Calculated properties

Task: estimate the LDA result for GaPt2CaGe [I4mm].
Answer: E_f -0.79 eV atom⁻¹

Q: What does HSE06 give for TiAu2F6 [P-31m] (remark: doubtful: it relaxed to a cell whose proportions differ from the given one's by over 8%)?
A: The calculated E_g^dir is 2.592 eV.